## monoclinic hafnium dioxide [#14], niobium at the hafnium position, charge 0, spin 1/2, about C1 symmetry, nucleus: Hf with 7 O at 2.05 to 2.25 Å, 3.45 Å from the atom with the most spin
DD-PBE0 on HSE06 geometries results
atomic spin population (Voronoi partitioning): 0.004 electrons